Simulation summary

Crystal; System; Method; Mean length of the bonds involved in the stretch [Å]
α-cristobalite SiO2(101) with 4.9 single silanols per nm²; band of the O-H stretch of OH bonded to Si (one mode per cell) at the reacting site before the step O-SiMe3* + ZrCp(NMe2)3 → O-Zr(C5H5)(NMe2)2* + SiMe3(NMe2) (earlier: SiMe3(NMe2) binds at O-H and loses NMe2 as HNMe2), 1.6 nm² cell; rev-vdW-DF2; 0.974